crystal; space group; case; theory; remark; result; experiment
NbNi5; F-43m; W substituting for Nb, 1 in 4; DFT-r2SCAN; -; electronic density of states near the Fermi level (within about 0.4 eV) 0.822 states/eV per atom; -
MgCd3Te4; Pm; neutral Cd vacancy (site 1 of 3), 32-atom cell; WC; doubtful: the moment doesn't fit the electron count, so bands are partly filled on this k-mesh; "calculated largest spacing between adjacent energy levels near the Fermi level 1.064 eV; calculated E_LUMO − E_HOMO 0.000 eV"; -
La2Pd4Ga3Al; P-4m2, No. 115; neutral Pd-site vacancy (V_Pd) (site 3 of 3), 30 atoms per supercell; DFT-r2SCAN; -; electronic density of states near the Fermi level (within about 0.4 eV) 0.657 states/eV per atom; -
ordered InP0.5As0.5; P3m1, No. 156; neutral In-site vacancy (V_In), 36 atoms per supercell; DFT-PBEsol; -; electronic density of states near the Fermi level (within about 0.4 eV) 0.420 states/eV per atom; -
SrAsH; P21/m, No. 11; Si-on-As substitution (Si_As), 1 of 16 replaced; vdW-DF-cx; doubtful; "M_tot per cell 0.500 μB; maximum spin magnetic moment on a single atom 0.258 μB"; -
Mo3VS6Se2; Imm2, No. 44; -; GFN1-xTB (tight binding); doubtful: it relaxed to a cell whose proportions differ from the given one's by over 8%; electronic density of states near the Fermi level (within about 0.4 eV) 0.637 states/eV per atom; -
Cs4In2SeCl9; Cm, No. 8; closely spaced impurity pair; DFT-r2SCAN; doubtful: the cells may be in different spin or electronic states, so their differences needn't come from the stated change; pair interaction energy (negative = attractive) -2.273 eV; -
stannite-type Cu2HgGeS4; -; Ni-on-Hg substitution (Ni_Hg), 1 of 4 replaced; DFT-HSE06; doubtful; M_tot per cell 2 μB; -
HgZn2S2Te; Imm2, No. 44; (100) face, 8.0 Å thick layer; DFT-r2SCAN; -; specific surface energy 0.26 J m⁻²; -
Y3GaSe2; Immm, No. 71; -; DFT-HSE06; -; electronic density of states near the Fermi level (within about 0.2 eV) 0.172 states/eV per atom; -
Pd2AuAg2In2; C2/m, No. 12; neutral Pd on the Au site (Pd_Au), 28 atoms per supercell; DFT-r2SCAN; -; "average outward displacement of the defect's nearest neighbors -0.028 Å; maximum atomic displacement in the host lattice 0.069 Å"; -
Rb2TeO4; I4/mmm; neutral Rb vacancy, 35-atom cell, from the pure elements; DFT-HSE06; doubtful: it includes the strain energy of another functional's geometry; E_f 4.96 eV; -
Mg2Cu3Ga; P63/mmc; -; DFT-r2SCAN; -; mean atomic volume 14.5 Å³ per atom; -
YScTe3; P21/m; -; DFT-HSE06; -; mean atomic volume 33.1 Å³ per atom; -
La4Pt3Ni; Pmm2, No. 25; Pd-on-Ni substitution (Pd_Ni), 1 of 4 replaced; r2SCAN+rVV10; -; electronic density of states near the Fermi level (within about 0.4 eV) 0.717 states/eV per atom; -
SrCaAg2As2; P-3m1, No. 164; (11-20) face, 11.1 Å thick layer; MS1; doubtful: it includes the strain energy of another functional's geometry; specific surface energy 0.78 J m⁻²; -
CaMg2AsSb; P3m1, No. 156; (11-20) face, 9.0 Å thick layer; DFT-r2SCAN; -; calculated E_g 1.61 eV; -
NbCo3C4; Pm-3m, No. 221; -; DFT-HSE06; -; heat of formation 0.69 eV/atom; -
CoNi4Si10; C2/m, No. 12; Sb-on-Si substitution (Sb_Si) (site 1 of 5), 1 of 30 replaced; mBEEF; -; electronic density of states near the Fermi level (within about 0.4 eV) 0.236 states/eV per atom; -
Fe3Al; -; (10-10) film, about 9 Å thick ({10-10} on the underlying hexagonal axes), with Ru for the outermost Fe; DFT-PBEsol; -; calculated E_g 0.00 eV; -
RuPdP; F-43m, No. 216; (110) face, 9.8 Å thick layer; WC; -; vacuum work function 4.80 eV; -
InSn; I41/amd, No. 141; (110) face, 3.4 Å thick layer; DFT-HSE06; -; calculated E_g 0.00 eV; bulk InSn (phase not stated): band gap 0 eV (a metal, no gap)
Ba4PbSn3O12; Im-3m; Cr substituting for Sn, 1 in 6; r2SCANh; doubtful: the run may have ended in a false, metastable or unconverged electronic or spin state; "calculated largest spacing between adjacent energy levels near the Fermi level 0.804 eV; calculated E_LUMO − E_HOMO 0.000 eV"; -
AlSCl; P21/m, No. 11; neutral native Cl interstitial (Cl_i), 48 atoms per supercell; r2SCAN+D3(BJ); -; maximum atomic displacement in the host lattice 0.991 Å; -
Ba2Pd6GaAs; R-3m, No. 166; -; DFT-PBEsol; -; "stiffness matrix element C33 114.7 GPa; stiffness matrix element C44 16.63 GPa; isotropic Poisson ratio (VRH) 0.385; polycrystalline longitudinal sound velocity 3.858 km/s; polycrystalline shear wave velocity 1.667 km/s; Debye temperature from elastic constants 202.2 K"; -
rock-salt AmP; -; (001) face, 11.2 Å thick layer; DFT-PBEsol; doubtful; electronic density of states near the Fermi level (within about 0.2 eV) 1.528 states/eV per atom; -
W5As4; -; slab model of the (110) surface, ≈14 Å thick, As → Bi substitution at the outermost As sites; rev-vdW-DF2; -; vacuum work function 4.13 eV; -
ZnTe; P-3m1, No. 164; neutral Te on the Zn site (Te_Zn), 36-atom host supercell, Zn-rich regime; DFT (LDA); doubtful: it includes the strain energy of another functional's geometry; E_f 2.86 eV; -
TiW2Mn; F-43m, No. 216; (110) face, 4.3 Å thick layer; DFT-r2SCAN; -; electronic density of states near the Fermi level (within about 0.2 eV) 0.919 states/eV per atom; -
Ge2VF8; C2/m; neutral F vacancy (next to 1 Ge and 1 V), 33-atom cell; DD-RSH-CAM; doubtful; calculated largest spacing between adjacent energy levels near the Fermi level 3.094 eV; -
FeCo3Ni8; P-31m; -; DFT-PBEsol; -; "electronic density of states near the Fermi level (within about 0.4 eV) 1.127 states/eV per atom; electron spin polarization in an energy window around E_F -61.51 %; shear modulus (VRH average) 108.9 GPa; modulus of elasticity (Hill average) 282.6 GPa; stiffness matrix element C11 392.4 GPa; stiffness matrix element C12 176.1 GPa"; -
Ta3Ti2V2C7; R-3m; -; r2SCAN+D3(BJ); -; electronic density of states near the Fermi level (within about 0.4 eV) 0.337 states/eV per atom; -